Within r2SCAN+rVV10, monolayer Al2SeTe2 in the α-In2Se3 structure with atomic sequence Se–Al–Te–Al–Te from bottom to top (reversed form, fourfold metal above, in the cell of the polar form with fourfold metal below) (remark: not checked against measurements) is found to have an energy relative to the polar form of 81.90 meV per 5-atom cell and an electrostatic potential step (vacuum above minus below) of 1.766 V.